First-principles data

Calculations on Sr-for-Al substitution at the (11-20) 180° domain wall of wurtzite-structure AlN (armchair inversion domain boundary, charge state -1, one defect per 107 Å² of wall area) with HSE06 on r²SCAN+rVV10 geometries (remark: not checked against measurements; uncorrected for its images' field, which can attract the wall) yield an absolute difference in defect energy between the two domains of 0.000 eV. With PBEsol on r²SCAN+rVV10 geometries, we obtain for substitutional Sr on the Hf site with a paired O vacancy at the 180° domain boundary on the (010) plane in polar Pca2₁ HfO<sub>2</sub> (DW with no tetragonal-mode reversal or polar-layer shift, charge state 0, complex at (0, 0, 0) and (0.25, -0.25, -0.25) of the nonpolar parent, 3-coordinate O site, 53 Å² of DW per complex) (remark: not checked against measurements; the defect's form is only metastable; the defect changes its form as the wall passes) an absolute difference in defect energy between the two domains of 0.354 eV. With LDA on r²SCAN+rVV10 geometries, we obtain for substitutional Y on the Hf site with a paired O vacancy at the 180° domain boundary on the (010) plane in polar Pca2₁ Hf<sub>0.5</sub>Zr<sub>0.5</sub>O<sub>2</sub> (charge state +1, 3-fold O site, defect positions (0, 0, 0) and (0.25, -0.25, 0.25) in the cell of the nonpolar parent phase, alternating cation layers along c, tetragonal pattern and polar-layer registry preserved, 1 defect/53 Å² of wall) (remark: not checked against measurements; uncorrected for its images' field, which can attract the wall) an absolute difference in defect energy between the two domains of 0.111 eV. Calculations on V_O at the 180° (010) domain wall in orthorhombic Pca2_1 Hf<sub>0.5</sub>Zr<sub>0.5</sub>O<sub>2</sub> (tetragonal pattern: kept, polar layers: in register, cation order: alternating planes along c, defect charge: +1, position in nonpolar parent cell: (0.25, 0.75, 0.25), O site coordination: 3, wall area per defect: 53 Å²) with HSE06 on r²SCAN+rVV10 geometries (remark: not checked against measurements; uncorrected for its images' field, which can attract the wall) yield an absolute difference in defect energy between the two domains of 0.026 eV. With PBEsol on r²SCAN+rVV10 geometries, we obtain for substitutional Al on the Hf site with a paired O vacancy at the 180° domain boundary on the (100) plane in polar Pca2₁ Hf<sub>0.5</sub>Zr<sub>0.5</sub>O<sub>2</sub> (tetragonal pattern of opposite sign on the two sides, aligned polar layers, cation types alternating layer by layer along c, two-site defect carrying charge +1 at (0, 0, 0) and (-0.25, -0.25, 0.25) in the high-symmetry nonpolar cell, 3-coordinate O position, 1 defect per 51 Å² of DW) (remark: not checked against measurements; uncorrected for its images' field, which can attract the wall) an absolute difference in defect energy between the two domains of 0.016 eV. With r²SCAN+rVV10, we obtain for Nb in place of Hf at the 180° domain wall on (100) in polar orthorhombic (Pca21) HfO2 (with the tetragonal pattern kept and the polar layers in register, charge +1, defect at (0, 0, 0) of the non-polar parent's cell, one defect per 51 Å² of wall) (remark: not checked against measurements; uncorrected for its images' field, which can attract the wall) an absolute difference in defect energy between the two domains of 0.004 eV. Calculations on La in place of Hf at the 180° domain wall on (100) in polar orthorhombic (Pca21) Hf0.5Zr0.5O2 (with the tetragonal pattern kept and the polar layers in register, cations ordered in planes that alternate along c, charge -1, defect at (0, 0, 0) of the non-polar parent's cell, one defect per 51 Å² of wall) with HSE06 on r²SCAN+rVV10 geometries (remark: not checked against measurements; uncorrected for its images' field, which can attract the wall) yield an absolute difference in defect energy between the two domains of 0.022 eV. With r²SCAN+rVV10, we obtain for substitutional Al on the Hf site with a paired O vacancy at the 180° domain boundary on the (010) plane in polar Pca2₁ HfO<sub>2</sub> (DW with no tetragonal-mode reversal or polar-layer shift, charge state +1, complex at (0, 0, 0) and (-0.25, -0.25, 0.25) of the nonpolar parent, 3-coordinate O site, 53 Å² of DW per complex) (remark: not checked against measurements; uncorrected for its images' field, which can attract the wall) an absolute difference in defect energy between the two domains of 0.056 eV. Calculations on substitutional Y on the Hf site with a paired O vacancy at the 180° domain boundary on the (100) plane in polar Pca2₁ HfO<sub>2</sub> (DW with no tetragonal-mode reversal or polar-layer shift, charge state +1, complex at (0.5, 0, 0.5) and (0.25, -0.25, 0.75) of the nonpolar parent, 3-coordinate O site, 51 Å² of DW per complex) with HSE06 on r²SCAN+rVV10 geometries (remark: not checked against measurements; uncorrected for its images' field, which can attract the wall) yield an absolute difference in defect energy between the two domains of 0.127 eV. Calculations on Mg on the Hf sublattice at the 180° domain boundary on (010) in polar orthorhombic Hf<sub>0.5</sub>Zr<sub>0.5</sub>O<sub>2</sub> (Pca2_1, No. 29) (tetragonal displacement pattern kept, in-register polar layers, alternating cation planes normal to c, defect charge state -2, fractional position (0, 0, 0) in the nonpolar parent structure, one defect for every 53 Å² of wall) with HSE06 on r²SCAN+rVV10 geometries (remark: not checked against measurements; uncorrected for its images' field, which can attract the wall) yield an absolute difference in defect energy between the two domains of 0.003 eV. With LDA on r²SCAN+rVV10 geometries, we obtain for La in place of Hf at the 180° domain wall on (100) in polar orthorhombic (Pca21) HfO2 (with the tetragonal pattern kept and the polar layers in register, charge -1, defect at (0, 0, 0) of the non-polar parent's cell, one defect per 51 Å² of wall) (remark: not checked against measurements; uncorrected for its images' field, which can attract the wall) an absolute difference in defect energy between the two domains of 0.006 eV. With HSE06 on r²SCAN+rVV10 geometries, we obtain for La in place of Zr at the 180° domain wall on (010) in polar orthorhombic (Pca21) ZrO2 (with the tetragonal pattern kept and the polar layers in register, charge -1, defect at (0, 0, 0) of the non-polar parent's cell, one defect per 54 Å² of wall) (remark: not checked against measurements; uncorrected for its images' field, which can attract the wall) an absolute difference in defect energy between the two domains of 0.000 eV. Calculations on Ce on the Hf sublattice at the 180° domain boundary on (100) in polar orthorhombic HfO<sub>2</sub> (Pca2_1, No. 29) (DW type: tetragonal pattern conserved with no polar-layer offset, charge: 0, defect position in nonpolar parent cell: (0, 0, 0), DW area per defect: 51 Å²) with HSE06 on r²SCAN+rVV10 geometries (remark: not checked against measurements) yield an absolute difference in defect energy between the two domains of 0.004 eV. With r²SCAN+rVV10, we obtain for Ti on the Hf sublattice at the 180° domain boundary on (100) in polar orthorhombic Hf<sub>0.5</sub>Zr<sub>0.5</sub>O<sub>2</sub> (Pca2_1, No. 29) (with the tetragonal pattern reversed and the polar layers in register, cations ordered in planes that alternate along c, charge 0, defect at (0, 0, 0) of the non-polar parent's cell, one defect per 51 Å² of wall) (remark: not checked against measurements) an absolute difference in defect energy between the two domains of 0.001 eV. Calculations on V_O at the 180° (010) domain wall in orthorhombic Pca2_1 HfO<sub>2</sub> (with the tetragonal pattern kept and the polar layers in register, at -1% biaxial strain across the polar axis, charge +2, defect at (0.25, 0.25, 0.25) of the non-polar parent's cell, 4-fold O site, one defect per 53 Å² of wall) with r²SCAN on r²SCAN+rVV10 geometries (remark: not checked against measurements; uncorrected for its images' field, which can attract the wall) yield an absolute difference in defect energy between the two domains of 0.000 eV. Calculations on Ti on the Hf sublattice at the 180° domain boundary on (100) in polar orthorhombic HfO<sub>2</sub> (Pca2_1, No. 29) (DW type: tetragonal pattern conserved with no polar-layer offset, charge: 0, defect position in nonpolar parent cell: (0, 0, 0), DW area per defect: 51 Å²) with r²SCAN on r²SCAN+rVV10 geometries (remark: not checked against measurements) yield an absolute difference in defect energy between the two domains of 0.002 eV. With r²SCAN on r²SCAN+rVV10 geometries, we obtain for substitutional Y on the Zr site with a paired O vacancy at the 180° domain boundary on the (010) plane in polar Pca2₁ ZrO<sub>2</sub> (tetragonal mode flipped at the wall with zero polar-layer shift (local Pbca stacking), total defect charge +1, sites (0, 0, 0) and (0.25, -0.25, -0.25) of the nonpolar prototype cell, 3-fold O site, areal pair density 1/(54 Å²)) (remark: not checked against measurements; the defect partly reverses its neighbours; the defect changes its form as the wall passes; uncorrected for its images' field, which can attract the wall) an absolute difference in defect energy between the two domains of 0.139 eV. Calculations on Gd on the Zr sublattice at the 180° domain boundary on (010) in polar orthorhombic ZrO<sub>2</sub> (Pca2_1, No. 29) (DW type: tetragonal pattern conserved with no polar-layer offset, charge: -1, defect position in nonpolar parent cell: (0, 0, 0), DW area per defect: 54 Å²) with LDA on r²SCAN+rVV10 geometries (remark: not checked against measurements; uncorrected for its images' field, which can attract the wall) yield an absolute difference in defect energy between the two domains of 0.001 eV. Calculations on substitutional Sr on the Hf site with a paired O vacancy at the 180° domain boundary on the (010) plane in polar Pca2₁ Hf<sub>0.5</sub>Zr<sub>0.5</sub>O<sub>2</sub> (charge state 0, 3-fold O site, defect positions (0, 0, 0) and (0.25, -0.25, 0.25) in the cell of the nonpolar parent phase, alternating cation layers along c, tetragonal pattern and polar-layer registry preserved, 1 defect/53 Å² of wall) with LDA on r²SCAN+rVV10 geometries (remark: not checked against measurements; the defect partly reverses its neighbours; the defect changes its form as the wall passes) yield an absolute difference in defect energy between the two domains of 1.037 eV. With PBEsol on r²SCAN+rVV10 geometries, we obtain for Ge on the Zr sublattice at the 180° domain boundary on (010) in polar orthorhombic ZrO<sub>2</sub> (Pca2_1, No. 29) (DW type: tetragonal pattern conserved with no polar-layer offset, charge: 0, defect position in nonpolar parent cell: (0, 0, 0), DW area per defect: 54 Å²) (remark: not checked against measurements) an absolute difference in defect energy between the two domains of 0.000 eV. With r²SCAN on r²SCAN+rVV10 geometries, we obtain for N on the O sublattice at the 180° domain boundary on (100) in polar orthorhombic HfO<sub>2</sub> (Pca2_1, No. 29) (tetragonal order retained and polar layers in registry across the DW, defect charge -1, site (0.25, 0.75, 0.25) of the nonpolar reference cell, O site coordination 3, 1 defect/51 Å² of DW) (remark: not checked against measurements; uncorrected for its images' field, which can attract the wall) an absolute difference in defect energy between the two domains of 0.002 eV.